Relaxed structures from a DFT study of Hf on Si's site near the interface of orthorhombic Hf0.5Zr0.5O2(100) on amorphous SiO2

They can include metastable forms and reference structures, such as a clean host or a free molecule. Learned potentials proposed many of the starting structures, and made any amorphous part.

A periodic cell (Hf26O174Si36Zr25, charge +2), relaxed in r2SCAN:
261
Lattice="11.3069 0 0 0.0483 11.343 0 0 0 25.8547" pbc="T T T"
O 9.719 7.816 0.05
O 11.009 10.308 0.015
O 10.793 5.382 0.075
O 2.712 5.953 0.106
O 6.712 1.058 0.165
O 4.659 7.756 0.215
O 9.28 1.929 0.315
O 7.149 8.769 0.28
O 2.319 10.73 0.283
O 4.83 4.187 0.418
Zr 2.379 1.775 0.944
Zr 9.066 4.097 1.068
Zr 11.337 8.611 1.101
Hf 1.244 4.89 1.194
Hf 5.853 2.804 1.344
Zr 4.56 5.923 1.267
Hf 3.593 9.488 1.332
Zr 6.827 10.71 1.286
Hf 10.445 0.611 1.419
Hf 8.148 7.386 1.472
O 1.905 8.351 1.732
O 8.771 10.731 1.727
O 4.224 1.574 1.783
O 10.911 3.592 1.781
O 6.475 6.269 1.91
O 7.658 3.338 2.44
O 0.91 1.053 2.464
O 1.981 3.351 2.471
O 3.043 5.533 2.543
O 9.903 7.937 2.523
O 5.331 10.085 2.476
O 8.815 5.626 2.593
O 11.057 10.197 2.618
O 6.465 1.041 2.736
O 4.133 7.894 2.73
O 0.604 6.188 2.773
O 5.242 4.03 3.006
O 7.479 8.655 2.994
O 3.001 10.698 2.971
O 9.751 1.587 3.12
Zr 4.641 0.547 3.683
Zr 0.191 2.812 3.662
Zr 6.994 5.115 3.698
Zr 2.387 7.325 3.656
Zr 9.286 9.697 3.703
Hf 7.929 1.798 4.048
Hf 3.415 4.058 4.031
Hf 10.252 6.335 4.012
Hf 5.648 8.578 4.034
Hf 1.222 10.889 3.991
O 3.478 1.99 4.448
O 1.231 8.796 4.429
O 10.312 4.259 4.468
O 5.791 6.525 4.5
O 8.064 11.082 4.511
O 0.482 1.273 5.04
O 9.548 8.098 5.044
O 7.267 3.554 5.068
O 2.753 5.802 5.062
O 5.037 10.34 5.051
O 1.657 3.545 5.228
O 8.458 5.832 5.213
O 10.723 10.381 5.236
O 6.146 1.289 5.314
O 3.916 8.078 5.284
O 0.219 6.531 5.628
O 9.157 2.018 5.747
O 4.657 4.24 5.706
O 6.931 8.802 5.693
O 2.47 11.079 5.675
Zr 2.295 1.801 6.316
Zr 9.083 4.088 6.323
Zr 4.558 6.346 6.324
Zr 0.059 8.632 6.283
Zr 6.841 10.889 6.319
Hf 10.346 0.631 6.638
Hf 8.106 7.424 6.619
Hf 3.635 9.687 6.639
Hf 5.837 2.882 6.691
Hf 1.342 5.129 6.659
O 10.934 3.982 7.139
O 6.42 6.22 7.102
O 1.909 8.56 7.099
O 4.127 1.727 7.178
O 8.676 10.82 7.151
O 0.819 1.121 7.598
O 9.895 7.944 7.623
O 7.617 3.432 7.723
O 3.117 5.656 7.673
O 5.402 10.228 7.678
O 8.766 5.692 7.842
O 11.025 10.218 7.816
O 1.975 3.394 7.935
O 4.262 7.979 7.866
O 6.523 1.16 7.964
O 0.731 6.271 8.306
O 7.508 8.553 8.321
O 9.758 1.751 8.404
O 5.219 3.954 8.41
O 3.051 10.823 8.361
Zr 6.933 5.221 8.943
Zr 2.495 7.433 8.895
Zr 9.203 9.738 8.908
Zr 4.751 0.639 8.993
Zr 0.169 2.89 8.976
Hf 10.204 6.423 9.194
Hf 1.209 10.833 9.156
Hf 5.692 8.706 9.315
Hf 7.928 1.931 9.371
Hf 3.409 4.032 9.379
O 1.197 8.774 9.625
O 5.687 6.611 9.673
O 10.294 4.361 9.805
O 8.267 11.278 9.942
O 3.52 1.969 9.983
O 0.619 1.223 10.11
O 9.605 8.16 10.226
O 2.717 5.831 10.253
O 5.131 10.463 10.28
O 7.293 3.706 10.416
O 8.407 5.985 10.409
O 10.706 10.39 10.357
O 3.888 8.206 10.53
O 6.181 1.456 10.628
O 1.605 3.551 10.64
O 7.031 8.962 10.925
O 4.657 4.305 11.044
O 11.318 6.556 11.004
O 9.169 2.213 11.133
O 2.248 10.841 11.116
Zr 2.184 1.547 11.542
Zr 9.03 4.293 11.517
Zr 4.445 6.413 11.464
Zr 0.149 8.678 11.453
Hf 10.02 0.425 11.677
Zr 6.745 10.965 11.706
Hf 1.232 5.286 11.877
Hf 8.245 7.576 11.853
Hf 5.894 3.052 12.138
O 6.381 6.413 12.148
O 1.85 8.229 12.268
Hf 3.37 9.524 12.327
O 10.876 4.011 12.49
O 0.289 1.495 12.596
O 8.483 11.119 12.581
O 3.012 5.819 12.854
O 9.908 8.203 12.879
O 11.006 10.343 12.933
O 3.492 0.979 12.971
O 8.774 5.827 13.007
O 5.192 10.389 13.11
O 6.094 1.276 13.152
O 7.443 3.833 13.223
O 4.612 7.78 13.174
O 1.887 3.278 13.31
Si 0.269 2.886 13.405
O 7.292 8.325 13.52
O 4.528 3.442 13.577
Si 6.104 7.277 13.57
Si 4.811 0.5 13.814
O 0.8 5.874 13.788
Si 10.363 9.301 14.018
Si 7.796 5.175 14.16
O 2.711 9.878 14.168
Si 3.169 3.52 14.417
Si 2.278 6.139 14.351
O 6.473 6.056 14.609
O 10.909 2.658 14.801
O 0.329 8.728 14.811
O 9.221 9.634 15.104
O 2.889 4.899 15.2
O 2.553 7.465 15.205
Si 1.891 8.95 15.198
O 4.782 0.648 15.435
O 2.926 2.357 15.507
O 8.658 4.969 15.498
O 0.341 0.27 15.887
Si 11.054 1.747 16.133
Si 4.16 1.824 16.406
O 9.524 7.355 16.373
O 9.542 1.569 16.649
O 5.175 3.1 16.562
Si 9.244 8.945 16.589
Si 9.434 5.774 16.691
O 1.803 9.593 16.7
O 10.854 5.036 16.926
O 0.637 2.645 17.132
Si 0.54 10.525 17.111
O 7.84 9.147 17.402
O 10.473 9.675 17.365
O 7.596 3.08 17.483
Si 6.105 3.567 17.808
O 3.706 1.409 17.913
Si 8.845 2.205 17.956
Si 11.258 3.848 17.967
O 6.153 5.161 18.139
O 8.713 5.587 18.111
O 0.715 0.101 18.435
O 9.956 3.152 18.687
O 8.296 0.973 18.823
Si 7.222 8.918 18.899
O 1.028 4.41 19.003
Si 7.4 5.81 18.991
O 5.571 2.767 19.11
O 5.635 9.144 19.188
O 7.39 7.377 19.315
Si 4.26 1.864 19.389
O 1.699 6.973 19.5
O 0.687 9.368 19.841
O 8.006 9.907 19.908
Si 0.407 10.947 19.934
Si 8.588 0.033 20.089
Si 1.312 5.522 20.116
O 4.69 0.552 20.206
O 3.267 9 20.235
O 10.2 11.224 20.347
O 3.297 2.672 20.436
O 7.489 5.043 20.408
Si 1.802 8.342 20.37
Si 4.833 8.902 20.584
O 2.559 5.078 21.038
O 1.221 0.369 21.054
O 0.03 5.698 21.093
O 5.064 4.407 21.258
O 7.972 0.796 21.353
O 5.14 7.493 21.354
Si 3.558 3.91 21.477
Si 6.596 4.629 21.68
O 5.258 9.981 21.726
Si 4.738 0.173 21.781
O 1.4 8.1 21.917
O 7.249 3.273 22.256
O 3.326 0.294 22.521
Si 1.75 0.578 22.546
Si 7.25 1.679 22.45
O 5.742 1.131 22.613
Hf 0.25 6.735 22.703
O 6.539 5.816 22.801
Si 5.439 7.003 22.864
O 3.411 3.615 23.083
O 1.43 2.057 23.152
O 4.09 6.516 23.639
O 9.789 6.492 23.591
O 1.124 10.879 23.62
O 1.572 5.713 23.668
O 8.111 1.442 23.814
O 6.024 8.212 23.801
Si 2.501 2.802 24.151
Si 2.7 6.549 24.446
O 2.21 8.138 24.685
O 3.301 1.686 25.011
O 0.772 7.943 24.991
Si 9.726 6.367 25.156
Si 1.012 11.047 25.2
Si 7.902 1.918 25.306
Si 5.737 8.693 25.293
O 1.827 3.509 25.538
O 7.386 3.402 25.697
O 5.138 10.146 25.732
O 0.563 1.185 25.77
O 8.352 5.786 25.837

A periodic cell (Hf26O174Si36Zr25, charge +3, net moment 1 μB), relaxed in r2SCAN:
261
Lattice="11.3069 0 0 0.0483 11.343 0 0 0 25.8547" pbc="T T T"
O 11.219 10.209 0.004
O 6.622 1.14 0.134
O 8.71 5.83 0.056
O 2.623 6.338 0.133
O 4.652 7.875 0.175
O 2.442 10.854 0.242
O 9.189 1.849 0.346
O 11.309 6.365 0.331
O 7.131 8.824 0.274
O 4.732 4.268 0.414
Zr 2.36 1.875 0.988
Zr 9.061 4.053 1.055
Zr 4.569 6.07 1.181
Zr 11.324 8.519 1.156
Zr 6.815 10.798 1.242
Hf 5.807 2.886 1.335
Hf 1.324 5.093 1.31
Hf 3.628 9.57 1.344
Hf 10.425 0.57 1.429
Hf 8.145 7.426 1.412
O 10.954 3.871 1.725
O 1.909 8.476 1.742
O 8.762 10.716 1.706
O 4.193 1.631 1.781
O 6.495 6.271 1.779
O 7.633 3.357 2.424
O 0.906 1.081 2.451
O 1.981 3.396 2.518
O 3.073 5.581 2.481
O 9.894 7.916 2.469
O 5.361 10.131 2.459
O 8.78 5.656 2.63
O 11.031 10.192 2.629
O 6.456 1.087 2.71
O 4.168 7.93 2.697
O 0.689 6.276 2.945
O 9.765 1.693 3.034
O 5.248 4.05 3.017
O 7.492 8.615 2.998
O 3.016 10.743 2.983
Zr 4.654 0.59 3.695
Zr 0.207 2.855 3.655
Zr 7.004 5.14 3.691
Zr 2.433 7.395 3.695
Zr 9.256 9.696 3.716
Hf 7.926 1.841 4.029
Hf 3.434 4.094 4.035
Hf 10.238 6.336 4.035
Hf 5.673 8.612 4.032
Hf 1.222 10.913 4
O 3.496 2.033 4.457
O 10.32 4.274 4.467
O 5.802 6.559 4.468
O 1.256 8.838 4.451
O 8.079 11.12 4.474
O 0.479 1.311 5.017
O 2.769 5.838 5.044
O 9.559 8.107 5.026
O 5.047 10.374 5.043
O 7.275 3.583 5.052
O 1.661 3.579 5.233
O 8.466 5.841 5.245
O 10.723 10.402 5.237
O 6.161 1.321 5.295
O 3.931 8.112 5.272
O 9.162 2.032 5.717
O 4.667 4.274 5.708
O 0.193 6.552 5.678
O 6.959 8.836 5.68
O 2.471 11.113 5.669
Zr 2.293 1.834 6.322
Zr 9.083 4.099 6.341
Zr 4.563 6.372 6.33
Zr 0.059 8.651 6.3
Zr 6.845 10.921 6.321
Hf 10.343 0.65 6.638
Hf 8.105 7.438 6.633
Hf 3.633 9.718 6.644
Hf 5.835 2.906 6.692
Hf 1.334 5.155 6.67
O 10.935 4 7.147
O 6.421 6.242 7.1
O 1.91 8.585 7.105
O 8.678 10.833 7.142
O 4.131 1.748 7.172
O 0.818 1.138 7.587
O 9.891 7.961 7.629
O 7.614 3.449 7.716
O 3.118 5.684 7.663
O 5.406 10.251 7.664
O 11.02 10.236 7.824
O 6.529 1.177 7.946
O 1.978 3.411 7.938
O 8.764 5.706 7.864
O 4.263 8.003 7.859
O 0.733 6.279 8.331
O 7.505 8.568 8.321
O 9.756 1.773 8.391
O 5.218 3.968 8.408
O 3.051 10.841 8.361
Zr 2.498 7.447 8.908
Zr 9.204 9.745 8.917
Zr 4.759 0.658 8.99
Zr 0.176 2.899 8.981
Zr 6.934 5.235 8.959
Hf 10.205 6.431 9.217
Hf 1.211 10.83 9.167
Hf 5.689 8.717 9.317
Hf 7.934 1.939 9.371
Hf 3.411 4.043 9.387
O 1.184 8.773 9.637
O 5.68 6.623 9.669
O 10.308 4.367 9.833
O 8.258 11.283 9.931
O 3.524 1.98 9.99
O 0.624 1.226 10.104
O 9.602 8.169 10.239
O 2.71 5.837 10.254
O 5.143 10.479 10.261
O 7.304 3.713 10.413
O 8.409 5.988 10.428
O 10.702 10.397 10.373
O 3.881 8.222 10.531
O 6.181 1.467 10.605
O 1.597 3.55 10.64
O 7.027 8.962 10.929
O 4.666 4.322 11.036
O 11.304 6.555 11.037
O 9.167 2.208 11.134
O 2.233 10.835 11.122
Zr 2.183 1.543 11.541
Zr 9.038 4.29 11.537
Zr 4.434 6.431 11.465
Zr 0.143 8.683 11.478
Hf 10.021 0.423 11.697
Zr 6.748 10.964 11.691
Hf 1.215 5.267 11.89
Hf 8.242 7.583 11.874
Hf 5.899 3.053 12.113
O 6.371 6.433 12.146
O 1.844 8.235 12.289
Hf 3.349 9.539 12.379
O 0.291 1.484 12.603
O 10.855 3.977 12.571
O 8.48 11.103 12.578
O 3.004 5.804 12.844
O 9.901 8.213 12.909
O 3.483 0.924 12.968
O 8.761 5.83 13.02
O 11.009 10.347 12.967
O 6.094 1.269 13.12
O 5.208 10.371 13.104
O 7.434 3.833 13.214
O 4.594 7.786 13.18
O 1.908 3.261 13.284
Si 0.297 2.851 13.452
O 7.285 8.325 13.542
O 4.533 3.415 13.552
Si 6.087 7.286 13.575
Si 4.825 0.486 13.796
O 0.802 5.848 13.801
Si 10.369 9.302 14.055
Si 7.765 5.176 14.156
O 2.708 9.863 14.23
Si 2.285 6.111 14.349
Si 3.182 3.502 14.395
O 6.438 6.049 14.601
O 0.334 8.715 14.84
O 11.115 2.552 14.906
O 2.905 4.872 15.19
O 2.569 7.427 15.204
Si 1.896 8.903 15.239
O 9.253 9.669 15.161
O 4.811 0.633 15.415
O 2.94 2.336 15.483
O 8.608 4.962 15.504
O 0.503 0.227 16.208
Si 11.2 1.709 16.285
Si 4.189 1.817 16.365
O 9.487 7.354 16.352
O 5.215 3.084 16.516
Si 9.233 8.941 16.629
O 9.657 1.552 16.719
Si 9.419 5.77 16.666
O 1.823 9.426 16.785
O 10.827 4.992 16.853
O 0.712 2.66 17.305
Si 0.61 10.359 17.311
O 7.645 3.041 17.442
O 7.813 9.171 17.421
O 10.483 9.585 17.462
Si 6.159 3.548 17.752
O 3.723 1.42 17.871
Si 8.894 2.201 17.98
Si 11.243 3.906 17.993
O 6.2 5.138 18.087
O 8.754 5.617 18.121
O 9.955 3.196 18.726
O 0.944 10.985 18.773
O 8.35 0.976 18.859
Si 7.083 8.925 18.871
O 0.936 4.644 19.001
Si 7.411 5.816 18.96
O 5.622 2.764 19.067
O 5.472 9.117 19.143
Si 4.288 1.898 19.324
O 7.296 7.382 19.258
O 7.743 9.958 19.923
Si 8.579 11.317 20.095
O 4.683 0.587 20.157
O 3.13 8.424 20.183
O 3.328 2.757 20.337
O 0.898 6.961 20.349
Si 0.377 10.882 20.278
O 10.099 10.892 20.312
O 7.535 5.048 20.381
Si 1.038 5.349 20.424
Si 4.671 8.783 20.52
Si 1.749 8.182 20.988
O 0.893 9.534 20.988
O 5.059 4.571 21.122
O 2.509 5.095 21.07
O 0.815 0.814 21.182
O 5.323 7.52 21.311
O 8.044 0.795 21.382
Si 3.609 3.966 21.396
O 11.215 4.676 21.388
Si 6.593 4.635 21.613
Si 4.567 0.2 21.718
O 4.71 9.939 21.68
O 7.077 3.2 22.159
O 3.169 0.692 22.358
Si 7.18 1.616 22.423
Si 1.605 0.931 22.565
O 5.727 0.927 22.584
O 2.047 7.845 22.561
O 6.603 5.782 22.786
Si 5.523 6.992 22.812
O 3.583 3.577 23.004
O 1.325 2.471 23.251
Hf 11.314 4.443 23.283
O 4.12 6.447 23.453
O 1.656 5.384 23.604
Si 2.543 6.736 23.6
O 1.148 11.162 23.64
O 10.24 6.071 23.721
O 8.042 1.501 23.801
O 6.036 8.207 23.785
Si 2.656 3.021 24.215
O 10.043 3.853 24.87
O 3.28 1.784 25.004
O 2.229 7.421 25.104
Si 9.995 6.575 25.209
Si 1.094 11.14 25.235
Si 7.84 1.98 25.292
Si 5.746 8.773 25.251
O 1.913 3.697 25.587
O 7.327 3.463 25.702
O 9.645 8.085 25.684
O 5.169 10.235 25.681
O 0.536 1.241 25.812

A periodic cell (Hf26O174Si36Zr25, charge +2), relaxed in r2SCAN:
261
Lattice="11.3069 0 0 0.0483 11.343 0 0 0 25.8547" pbc="T T T"
O 10.849 5.352 0.009
O 2.709 6.032 0.117
O 9.854 7.777 0.111
O 10.918 10.266 0.102
O 6.728 1.057 0.178
O 4.784 7.698 0.222
O 9.297 1.94 0.304
O 7.241 8.777 0.262
O 2.39 10.785 0.342
O 4.826 4.187 0.402
Zr 2.356 1.69 0.877
Zr 9.066 4.095 1.068
Hf 1.263 4.863 1.195
Hf 5.835 2.793 1.337
Zr 4.581 5.897 1.295
Zr 0.044 8.637 1.265
Hf 3.628 9.447 1.288
Zr 6.845 10.707 1.302
Hf 10.466 0.6 1.382
Hf 8.173 7.379 1.48
O 4.214 1.561 1.772
O 10.911 3.609 1.78
O 1.932 8.351 1.783
O 8.771 10.741 1.775
O 6.51 6.25 1.91
O 7.647 3.336 2.431
O 0.899 1.035 2.467
O 1.974 3.322 2.468
O 3.016 5.517 2.537
O 5.33 10.071 2.463
O 8.838 5.613 2.59
O 9.867 7.943 2.587
O 6.456 1.037 2.743
O 0.583 6.227 2.735
O 4.159 7.856 2.723
O 11.05 10.19 2.663
O 5.229 4.055 2.983
O 7.466 8.656 2.989
O 3.01 10.669 2.984
O 9.749 1.601 3.114
Zr 4.621 0.533 3.668
Zr 0.186 2.793 3.653
Zr 7.004 5.112 3.698
Zr 2.408 7.325 3.669
Zr 9.264 9.703 3.743
Hf 7.932 1.798 4.041
Hf 3.401 4.042 4.022
Hf 10.26 6.327 4.028
Hf 5.65 8.576 4.035
Hf 1.24 10.888 4.004
O 1.229 8.789 4.439
O 3.475 1.98 4.45
O 10.325 4.26 4.474
O 5.799 6.521 4.502
O 8.054 11.092 4.527
O 0.487 1.267 5.046
O 7.27 3.55 5.062
O 2.756 5.788 5.061
O 9.549 8.095 5.076
O 5.04 10.335 5.053
O 1.657 3.539 5.234
O 8.46 5.829 5.214
O 6.144 1.291 5.324
O 3.911 8.071 5.28
O 10.72 10.38 5.252
O 0.23 6.529 5.632
O 9.16 2.018 5.748
O 4.659 4.231 5.698
O 6.94 8.804 5.691
O 2.475 11.077 5.685
Zr 2.295 1.801 6.322
Zr 9.085 4.083 6.324
Zr 4.561 6.334 6.32
Zr 0.059 8.633 6.293
Zr 6.835 10.897 6.326
Hf 10.346 0.633 6.643
Hf 8.108 7.424 6.627
Hf 3.64 9.682 6.643
Hf 5.836 2.879 6.69
Hf 1.345 5.122 6.662
O 10.934 3.981 7.144
O 6.418 6.218 7.104
O 1.911 8.562 7.106
O 4.127 1.729 7.186
O 8.673 10.823 7.161
O 0.819 1.12 7.6
O 9.897 7.944 7.638
O 7.616 3.431 7.723
O 3.118 5.654 7.674
O 5.402 10.227 7.684
O 8.765 5.692 7.845
O 11.024 10.218 7.824
O 1.974 3.394 7.942
O 4.265 7.976 7.867
O 6.522 1.159 7.975
O 0.731 6.271 8.309
O 7.507 8.553 8.325
O 9.757 1.755 8.411
O 5.218 3.958 8.412
O 3.054 10.822 8.366
Zr 6.93 5.221 8.943
Zr 2.494 7.434 8.896
Zr 9.203 9.741 8.913
Zr 4.749 0.64 8.999
Zr 0.166 2.894 8.981
Hf 10.204 6.424 9.198
Hf 1.211 10.833 9.159
Hf 5.691 8.707 9.319
Hf 7.926 1.935 9.377
Hf 3.409 4.035 9.382
O 1.199 8.775 9.633
O 5.687 6.613 9.679
O 10.288 4.364 9.806
O 3.525 1.974 9.988
O 8.277 11.285 9.959
O 0.628 1.225 10.105
O 9.601 8.163 10.233
O 2.716 5.835 10.257
O 5.134 10.466 10.285
O 7.288 3.709 10.419
O 8.403 5.988 10.414
O 10.708 10.393 10.36
O 3.886 8.209 10.537
O 6.181 1.457 10.64
O 1.608 3.555 10.647
O 7.03 8.967 10.931
O 4.654 4.311 11.049
O 11.317 6.561 11.006
O 9.167 2.221 11.14
O 2.254 10.844 11.122
Zr 2.186 1.548 11.544
Zr 9.023 4.3 11.521
Zr 4.442 6.417 11.469
Zr 0.144 8.682 11.456
Hf 10.006 0.427 11.675
Zr 6.738 10.969 11.717
Hf 1.233 5.296 11.881
Hf 8.24 7.579 11.857
Hf 5.887 3.057 12.145
O 6.376 6.419 12.155
O 1.841 8.233 12.28
Hf 3.361 9.523 12.341
O 10.877 4.027 12.472
O 0.291 1.5 12.579
O 8.475 11.128 12.593
O 3.007 5.834 12.864
O 9.901 8.209 12.881
O 10.997 10.351 12.934
O 3.484 0.996 12.986
O 8.77 5.831 13.019
O 5.181 10.398 13.12
O 6.085 1.285 13.165
O 7.435 3.84 13.23
O 4.606 7.788 13.183
O 1.872 3.289 13.33
Si 0.255 2.892 13.384
O 7.285 8.334 13.524
O 4.52 3.463 13.581
Si 6.099 7.285 13.576
Si 4.801 0.509 13.826
O 0.792 5.888 13.79
Si 10.347 9.313 14.017
Si 7.788 5.179 14.168
O 2.694 9.89 14.18
Si 3.163 3.541 14.424
Si 2.266 6.162 14.359
O 6.467 6.064 14.616
O 10.818 2.648 14.74
O 0.305 8.742 14.824
O 9.194 9.645 15.092
O 2.882 4.922 15.207
O 2.526 7.486 15.225
Si 1.865 8.976 15.214
O 4.773 0.65 15.449
O 2.941 2.382 15.519
O 8.637 4.97 15.516
O 0.275 0.271 15.846
Si 11.001 1.755 16.078
Si 4.164 1.833 16.418
O 9.472 7.37 16.386
O 9.505 1.604 16.639
O 5.207 3.084 16.587
Si 9.201 8.964 16.578
Si 9.412 5.786 16.702
O 1.76 9.642 16.71
O 10.852 5.08 16.919
O 0.629 2.67 17.019
Si 0.478 10.563 17.105
O 7.792 9.181 17.382
O 10.424 9.694 17.361
O 7.61 3.086 17.586
O 3.683 1.432 17.923
Si 6.107 3.558 17.851
Si 11.299 3.86 17.9
Si 8.886 2.22 17.991
O 8.71 5.578 18.13
O 6.142 5.156 18.169
O 0.584 0.211 18.399
O 10.027 3.167 18.676
O 8.402 0.972 18.867
O 1.141 4.393 18.885
Si 7.193 8.933 18.881
Si 7.393 5.818 19.003
O 5.549 2.764 19.145
O 5.607 9.145 19.19
O 7.385 7.392 19.283
Si 4.226 1.873 19.407
O 1.659 6.978 19.447
O 0.802 9.447 19.644
O 7.978 9.909 19.899
Si 0.409 10.987 19.904
Si 1.343 5.494 20.021
Si 8.613 0.003 20.123
O 4.634 0.548 20.212
Si 1.771 8.359 20.295
O 3.272 8.919 20.317
O 7.478 5.091 20.442
O 10.21 11.104 20.425
O 3.269 2.695 20.453
Si 4.849 8.886 20.607
O 1.23 0.392 21.029
O 2.568 5.133 21.009
O 0.023 5.559 20.972
O 5.053 4.404 21.269
O 7.977 0.768 21.373
O 5.222 7.484 21.355
Si 3.537 3.943 21.479
Si 6.583 4.625 21.697
O 5.253 9.984 21.735
Si 4.712 0.172 21.787
O 1.169 8.18 21.793
O 7.254 3.262 22.231
O 3.306 0.289 22.532
Si 1.726 0.583 22.549
Si 7.243 1.67 22.45
Hf 0.134 6.714 22.503
O 5.726 1.141 22.596
O 6.503 5.774 22.856
Si 5.456 7.01 22.881
O 1.428 2.075 23.13
O 3.33 3.72 23.088
O 4.048 6.625 23.618
O 9.798 6.585 23.593
O 1.099 10.882 23.591
O 8.097 1.444 23.817
O 1.457 6.169 23.781
O 6.094 8.203 23.796
Si 2.486 2.817 24.14
Si 2.729 6.783 24.528
O 2.571 8.437 24.935
O 3.341 1.73 24.975
O 1.164 8.82 25.1
Si 9.785 6.369 25.16
Si 1.035 10.759 25.199
Si 7.909 1.923 25.311
Si 5.823 8.671 25.294
O 1.793 3.504 25.52
O 0.597 1.017 25.738
O 7.388 3.406 25.694
O 5.192 10.11 25.722
O 8.396 5.802 25.825
